DFT results

| crystal | case | method | height between the outermost atoms [Å] |
|---|---|---|---|
| niobium oxide (NbO2) | 2D sheet, uniaxial ε = -1.6% along the shortest lattice translation | DFT (PBEsol) | 2.345 |